DFT results

gas-phase DEA reaction IrOBr2 + e⁻ → IrBr2 + O⁻; r2SCAN-D4//ωB97X-D3(BJ) (remark: not checked against measurements); thermochemical threshold at 0 K 3.20 eV
diamond cubic Si (Fd-3m), Ge on Si's site next to a vacancy of Si, charge +1, spin 1/2, about Cs symmetry, nucleus: Si with 4 Si at 2.35 to 2.36 Å, 3.84 Å from the atom with the most spin, mean of 2 alike; hybrid DFT (HSE06) (remark: sensitive to the k-mesh; the isotropic part lacks core polarization); isotropic part of the ²⁹Si hyperfine tensor -27.0 MHz; anisotropic ²⁹Si hyperfine constant b (A∥ = a + 2b) -4.66 MHz
elementary step PFO* + * → PO* + F* on Ir(111); r2SCAN+rVV10//rev-vdW-DF2 (remark: not checked against measurements); surface reaction energy ΔE, each adsorbate in its own cell 0.67 eV
monoanion [MnF2(OH)(H2O)3]⁻ in water solution, octahedrally coordinated, sextet spin state; ωB97M-V/SMD//B3LYP-D4 with 12 explicit outer waters; total outer-water charge (IAO) -0.40 e
an isolated pair of neutral As and Pb atoms, lowest electronic state found, relative to the separate atoms; scalar-relativistic LDA (remark: not checked against measurements; lacks spin-orbit coupling, which matters here); energy relative to the separated atoms at R = 1.1 Å 140.8 eV; energy relative to the separated atoms at R = 1.2 Å 88.92 eV; energy relative to the separated atoms at R = 1.3 Å 56.38 eV; energy relative to the separated atoms at R = 1.4 Å 35.50 eV; energy relative to the separated atoms at R = 1.5 Å 21.84 eV; energy relative to the separated atoms at R = 1.6 Å 12.79 eV
gaseous BBr3(NH3); PBE0-D3(BJ); molecular dipole 5.76 D; HOMO level -7.45 eV; calculated E_LUMO − E_HOMO 6.38 eV; zero-point vibrational energy 124.0 kJ/mol; S° at T = 298 K 365 J/(mol K); strongest infrared absorption peak, harmonic wavenumber 977 cm-1
amorphous In-Zn oxide (In:Zn = 1:5), Zn atom (bonded to 4 O; 3.90 Å from the defect) (the higher in coupling of 2 such) at interstitial H (charge -1; as H on metal; nearest metals Zn at 1.6 Å, Zn at 1.7 Å, Zn at 2.4 Å, Zn at 2.6 Å and Zn at 3.1 Å); DFT (r2SCAN) (remark: such values missed their lab check; a learned potential made the glass; usually not the lowest form at this charge); ⁶⁷Zn quadrupolar coupling constant C_Q -16.5 MHz; quadrupole asymmetry parameter η 0.81
F in place of one Ir atom 0.3 Å below the Al/Ir-terminated IrAl(110) surface, F relaxes off the site; rev-vdW-DF2; vertical offset of F above the highest atoms of the clean substrate 1.09 angstrom; shift of F from its lattice site 2.06 angstrom; distance between F and the closest Al atom 1.89 angstrom; atoms-in-molecules (AIM) charge of fluorine -0.95 e; max. host atom displacement 0.17 angstrom